When the reaction Ru(chd)(CO)3* → Ru(cyclo[CH2CHCHCHCHCH])(CO)3* + H* on Ru(10-15) precovered with 5.9 CO per nm² (1.69 nm² cell, chd: 1,3-cyclohexadiene) is calculated with rev-vdW-DF2 (remark: this method puts whole depositions too far uphill; an adsorbate's ring lies on the surface, and has nearly left its metal; an adsorbed state may be short-lived), the energy change of the surface reaction, each species adsorbed on its own is -0.89 eV.
When the etch step *RuF + *F → RuF2(g) (the Ru is an adatom, and takes F from the terrace) on RuAl(110) with 4.0 F per nm² on its terrace (1.00 nm² cell) is calculated with rev-vdW-DF2//r²SCAN+rVV10 (remark: not checked against measurements; its electronic state is in doubt; r2SCAN+rVV10's magnetism here may be an artefact; the open-shell product is less sure), the reaction energy including product desorption is 4.95 eV, the energy to desorb the gaseous product is 3.83 eV and the energy to desorb the gaseous product from its lowest-energy adsorbed form found is 4.67 eV.
When the reaction Al(iPr-amd)I* → Al(iPr-amd)* + I* on Al/Cu-terminated θ-CuAl2(101) (iPr-amd: N,N'-diisopropylacetamidinate) is calculated with RPBE//rev-vdW-DF2 (remark: this method puts whole depositions too far uphill), the energy change of the surface reaction, each species adsorbed on its own is -0.45 eV.
We ran rev-vdW-DF2 on the elementary step Rh(cyclo[CCHCHCHCH])(ads) → Rh(ads) + cyclo[CCHCHCHCH](ads) on the Rh(100) surface (remark: this method puts whole depositions too far uphill; an adsorbate's ring lies on the surface, and has nearly left its metal) and found that its energy change of the surface reaction, each species adsorbed on its own is 0.50 eV.
We ran RPBE//rev-vdW-DF2 on the reaction MoP* → Mo* + P* on Mo/N-terminated β-Mo2N(001) (remark: this method puts whole depositions too far uphill) and found that its energy change of the surface reaction, each species adsorbed on its own is 0.11 eV.
When SiIN(C(CH3)(NCH3))(CH3)* → Me-amd* + SiI* over NiSi(010), Ni/Si termination, axes b < a < c (Me-amd: N,N'-dimethylacetamidinate) is calculated with RPBE//rev-vdW-DF2 (remark: not checked against measurements), the energy change of the surface reaction, each species adsorbed on its own is -0.90 eV.
When the reaction Zr-O + HCl → Zr-Cl + H-O of one molecule with one Zr-O bond in amorphous Zr2Al2O7 (at one 2.17 Å bond picked for a low transition state and for a low product, with the attacked Zr bonded to 7 O, and the leaving O to 1 Al and 2 Zr at angles of 99° and 138° to the bond) is calculated with r²SCAN on r²SCAN+rVV10 geometries (remark: the same calculation in r2SCAN+rVV10 missed its lab check on reaction energies; a learned potential made the glass; other bonds change too; the search is unsure in glasses with a metal; the molecule falls apart with no barrier; the attacked bond doesn't fully break), the net reaction energy E_rxn (reference: molecule in vacuum and empty glass matrix, negative values favorable) is 0.07 eV.
When the reaction Si-N + CH3OH → Si-OCH3 + H-N of one molecule with one Si-N bond in amorphous SiOCN with 11 at.% H (Si40O40N18C10H14 model) (one representative scissile bond of 1.74 Å making angles of 107° and 124° at N, first shells: 2 O and 2 N around the attacked Si, 3 Si around the leaving N) is calculated with r²SCAN on r²SCAN+rVV10 geometries (remark: the same calculation in r2SCAN+rVV10 missed its lab check on reaction energies; the glass is a bond-switching model), the net reaction energy E_rxn (reference: molecule in vacuum and empty glass matrix, negative values favorable) is 1.40 eV.
When the reaction SnCl3* + H* → SnCl2* + HCl(g) (elimination from an adsorbed fragment; the group's Cl leaves with the other site's H) at the two atoms of one dimer (Ge-SnCl3 and Ge-H) on otherwise H-terminated Ge(001)-(2×1) (2.56 nm² supercell) is calculated with r²SCAN+rVV10 (remark: not checked against measurements; the path's product lies well above the lowest; the surface rearranged as it relaxed), the ΔE_rxn (separated products) is 2.28 eV, the ΔE_rxn (adsorbed products, before desorption) is 2.04 eV and the desorption energy of the volatile product is 0.23 eV.
We ran RPBE//r²SCAN+rVV10 on the reaction C(CH3)3* → H* + CH2C(CH3)2(g) (β-hydride elimination; the group's β H atom goes to the As atom that bore the alkyl) at two atoms of one trimer (As-C(CH3)3 and bare As) on otherwise clean GaAs(111)B-2×2 (1.66 nm² supercell) (remark: not checked against measurements; other bonds change too; the initial surface has a lower form) and found that its ΔE_rxn (separated products) is 0.42 eV and its ΔE_rxn (adsorbed products, before desorption) is 0.62 eV.
We ran r²SCAN+rVV10//rev-vdW-DF2 on the C54-TiSi2(111) surface step SiHCl3(a) → SiHCl2(a) + Cl(a) (Si-terminated, 3.7 N(CH3)2/nm² preadsorbed) (supercell area of 1.36 nm²) (remark: not checked against measurements; the layer rearranges into a higher form than its reference, and a lower one may exist) and found that its energy change of the surface reaction, each species adsorbed on its own is -0.24 eV.
When cleavage of iodine from surface-bound AlI3, with AlI2 and I both staying adsorbed, on NiAl(100) terminated by aluminum is calculated with RPBE//rev-vdW-DF2 (remark: this method puts whole depositions too far uphill; an adsorbate has partly split), the energy change of the surface reaction, each species adsorbed on its own is -0.39 eV.
When the CH2CHCH2O + O → CH2CHCHO + OH reaction with all species adsorbed on Ni(111) is calculated with rev-vdW-DF2 (remark: not checked against measurements), the energy change of the surface reaction, each species adsorbed on its own is -0.21 eV.
When the transformation of surface-bound Ta(CH3O)5(NH3) into surface-bound Ta(CH3OH)(CH3O)4(NH2) on the nitrogen-terminated (10-11) face of epsilon-TaN is calculated with r²SCAN+rVV10//rev-vdW-DF2 (remark: this method puts whole depositions too far uphill), the energy change of the surface reaction, each species adsorbed on its own is 0.60 eV.
We ran rev-vdW-DF2 on CH3CH(CH2)CH3 elimination from surface-bound Al(CH3CH(CH2)CH3)3Br, giving adsorbed Al(CH3CH(CH2)CH3)2Br and adsorbed CH3CH(CH2)CH3, on Al-terminated D023 ZrAl3(110) (remark: this method puts whole depositions too far uphill) and found that its energy change of the surface reaction, each species adsorbed on its own is -0.61 eV.
We ran optB88-vdW//rev-vdW-DF2 on dissociation of adsorbed SiCl3 into adsorbed SiCl2 and adsorbed Cl on Ni-terminated δ-Ni2Si(100), axes ordered b < a < c, at a SiCl precoverage of 5.7 nm⁻² (supercell area of 1.05 nm²) (remark: not checked against measurements; the layer rearranges into a higher form than its reference, and a lower one may exist) and found that its energy change of the surface reaction, each species adsorbed on its own is -0.62 eV.
When the reaction Hf(NH3)(Cp)* → Hf(NH3)* + (Cp)* on Hf/N-terminated HfN(100) is calculated with optB88-vdW//rev-vdW-DF2 (remark: this method puts whole depositions too far uphill), the energy change of the surface reaction, each species adsorbed on its own is 0.70 eV.
We ran rev-vdW-DF2 on r²SCAN+rVV10 geometries on the reaction Si-H + HBr → Si-Br + H2 of one molecule with one Si-H bond in amorphous SiC:H with a hydrogen content of 42 at.% (simulation cell Si40C44H60) (for one typical 1.48 Å Si–H bond, with the attacked Si bonded to 1 H, 1 C and 2 Si, and the leaving H to 1 Si) (remark: the same calculation in r2SCAN+rVV10 missed its lab check on reaction energies; the glass is a bond-switching model; includes a lasting rearrangement of the glass) and found that its ΔEr (free gas + empty glass → reacted glass + free gaseous byproduct, < 0 if favorable) is -0.01 eV.
When SiF2* → SiF* + F* on Co/Si-terminated CoSi2(110) is calculated with optB88-vdW//rev-vdW-DF2 (remark: not checked against measurements), the energy change of the surface reaction, each species adsorbed on its own is -0.02 eV.
When the ligand transfer F* + AlCl(CH3)2 → Cl* + AlF(CH3)2, which hands Cl to a top Ni atom (originally bonded to 5 F) on NiF2 (110) (1.20 nm² supercell) is calculated with ωB97M-V//r²SCAN+rVV10 (remark: not checked against measurements; the ligand ends on another atom), the reaction energy at infinite separation of both reactants and products is -0.52 eV.
When Al(CH2CHCH2)(C2H5)2* → Al(C2H5)2* + CH2CHCH2* on Al-terminated Ni2Al3(10-11) is calculated with RPBE//rev-vdW-DF2 (remark: this method puts whole depositions too far uphill), the energy change of the surface reaction, each species adsorbed on its own is -0.57 eV.
We ran rev-vdW-DF2 on the reaction HCHO* → CH2* + O* on Mo(110) precovered with 1.1 PhMe per nm² (1.75 nm² cell) (remark: not checked against measurements) and found that its energy change of the surface reaction, each species adsorbed on its own is -1.53 eV.
When the reaction Y-O + HCl → Y-Cl + H-O of one molecule with one Y-O bond in amorphous-phase Y2O3 (reacting bond 2.27 Å, picked for a low product, attacked Y CN(O) = 7, leaving O CN(Y) = 4, angles to the bond 93°/123°/133°) is calculated with rev-vdW-DF2 on r²SCAN+rVV10 geometries (remark: the same calculation in r2SCAN+rVV10 missed its lab check on reaction energies; a learned potential made the glass; other bonds change too; the search is unsure in glasses with a metal; the molecule falls apart with no barrier; the attacked bond doesn't fully break; includes a lasting rearrangement of the glass; includes a settling of the glass itself), the net reaction energy E_rxn (reference: molecule in vacuum and empty glass matrix, negative values favorable) is -1.96 eV.
When the reaction Bi (second layer) + Si (top layer) → Bi (top layer) + Si (second layer) (direct exchange between the top two layers; the two bonded atoms swap places directly, with no adatom or vacancy to help) on clean (001) surface of silicon with 2×1 periodicity (2.36 nm² supercell) is calculated with rev-vdW-DF2//r²SCAN+rVV10 (remark: not checked against measurements), the reaction energy is -1.43 eV.
We ran HSE06-D3(BJ)//r²SCAN+rVV10 with a CCSD(T) cluster correction on the reaction O-AlMe(OiPr)* + H2O → O-AlMe(OH)* + iPrOH (co-reactant's ligand exchange; following O-H* + AlMe2(OiPr) → O-AlMe(OiPr)* + CH4; the grafted Al is bonded to one O and one OH of the surface) on (101) face of α-cristobalite (SiO2) bearing 4.9 single silanols (≡Si–OH) per square nanometre (cell area 1.63 nm²) (remark: not checked against measurements) and found that its energy of reaction ΔEr (reactants and products both separated) is 0.56 eV, its E(adsorbed products before desorption) − E(separated reactants) is -0.68 eV and its energy of desorption of the volatile reaction product is 1.23 eV.
We ran RPBE//rev-vdW-DF2 on the reaction H2* → 2 H* on Si-terminated tetragonal WSi2(112) precovered with 4.8 CH per nm² (1.24 nm² cell) (remark: not checked against measurements; the surface itself rearranges) and found that its energy change of the surface reaction, each species adsorbed on its own is -1.26 eV.
When the reaction CN* → C* + N* on Si-terminated HfSi(210) (axes b < c < a) is calculated with optB88-vdW//rev-vdW-DF2 (remark: not checked against measurements; the surface itself rearranges), the energy change of the surface reaction, each species adsorbed on its own is -0.35 eV.
We ran rev-vdW-DF2 on the reaction SiH2Cl2* → SiH2Cl* + Cl* on Si-terminated Mo3Si(110) precovered with 5.9 I per nm² (1.35 nm² cell) (remark: not checked against measurements; an adsorbed state may be short-lived) and found that its energy change of the surface reaction, each species adsorbed on its own is 1.27 eV.
We ran r²SCAN+rVV10 on the reaction AlMe2* → AlMe* + Me* (further dissociation; following AlMe3 → AlMe2* + Me*; the grafted Al is bonded to two O and one Zn of the surface) on uncovered (10-10) face of ZnO in the wurtzite structure (1.34 nm² supercell) (remark: not checked against measurements) and found that its reaction energy is -0.08 eV.
When the reaction CHCCCHCCHO* → CHCCCHCCO* + H* on Ir(100) is calculated with optB88-vdW//rev-vdW-DF2 (remark: not checked against measurements), the energy change of the surface reaction, each species adsorbed on its own is -0.06 eV.
When the reaction O-H* + O-Sn(NMe2)3* → (O)2Sn(NMe2)2* + HNMe2 (later ligand exchange; following O-H* + Sn(NMe2)4 → O-Sn(NMe2)3* + HNMe2; the grafted Sn is bonded to one O of the surface) on Si(100)-(2×1), with one OH and one H on each dimer, and every OH on the same side of the row (1.18 nm² cell) is calculated with HSE06-D3(BJ)//r²SCAN+rVV10 with a CCSD(T) cluster correction (remark: not checked against measurements; may be largely strain), the reaction energy to the separated products is 0.27 eV, the reaction energy with the products still adsorbed is -0.27 eV and the energy of desorption of the volatile reaction product is 0.53 eV.
We ran RPBE//rev-vdW-DF2 on the reaction Zr(cyclo[C(CH2)CHCHCHCH])* → Zr* + cyclo[C(CH2)CHCHCHCH]* on Si-terminated ZrSi2(021) (axes c < a < b) (remark: this method puts whole depositions too far uphill) and found that its energy change of the surface reaction, each species adsorbed on its own is 1.79 eV.